DFT results

Q: What does HSE12 give for a neutral interstitial hydrogen atom (H_i) in cubic TiScBa2O6 (Fm-3m) (30-atom host supercell)?
A: The net μ_spin per cell is 2 Bohr magnetons and the largest atomic spin magnetic moment is 0.470 Bohr magnetons.

Task: estimate the vdW-DF-C09 result for a substitutional niobium impurity at the molybdenum site (Nb_Mo) in rhombohedral InMoF6 (R-3) (1/4 substitution).
Answer: net μ_spin per cell 11 Bohr magnetons and largest atomic spin magnetic moment 2.403 Bohr magnetons